wurtzite zinc oxide, hydrogen–copper defect pair (H$_\text{i}$–Cu$_\text{Zn}$), charge +1, spin 1/2, about Cs symmetry, nucleus: Zn with 4 O at 1.97 to 2.02 Å, 3.56 Å from the atom with the most spin | HSE06 hybrid DFT (remark: the isotropic part lacks core polarization) | principal ⁶⁷Zn hyperfine value (smallest in size) -0.21 MHz | principal ⁶⁷Zn hyperfine value (middle in size) 0.31 MHz | principal ⁶⁷Zn hyperfine value (largest in size) 2.04 MHz
InGaZnO$_{4}$ (IGZO) [#10], indium vacancy defect (v$_\text{In}$), Ga and Zn ordered in rows, charge -2, spin 1/2, on the In site with 6 O at a mean 2.19 Å, about Cs symmetry, nucleus: Zn with 5 O at 1.96 to 2.21 Å, 2.02 Å from the atom with the most spin | HSE06 hybrid DFT (remark: the isotropic part lacks core polarization) | principal ⁶⁷Zn hyperfine value (smallest in size) -13.5 MHz | principal ⁶⁷Zn hyperfine value (middle in size) -19.1 MHz | principal ⁶⁷Zn hyperfine value (largest in size) -19.4 MHz